Simulation summary

We ran r²SCAN+U on Mn2O6PSb [Pnma] and found that its crystal density is 4.54 g/cm³ and its energy above the lowest-energy combination of other phases is 2 meV/atom.

We ran r2SCAN on CuF6Pb [P-1] and found that its crystal density is 5.79 g/cm³, its energy above the lowest-energy combination of other phases is -4 meV/atom and its energy of cohesion is 3.49 eV/atom.

We ran r²SCAN+U on Y2Te5O13 [P-1] and found that its crystal density is 5.45 g/cm³ and its energy above the lowest-energy combination of other phases is -3 meV/atom.

When CaGe3Rh6Sb [P-6m2] is calculated with r2SCAN, the crystal density is 9.32 g/cm³, the energy above the lowest-energy combination of other phases is 22 meV/atom, the energy of cohesion is 5.09 eV/atom and the DOS at the Fermi level is 0.32 per eV per atom.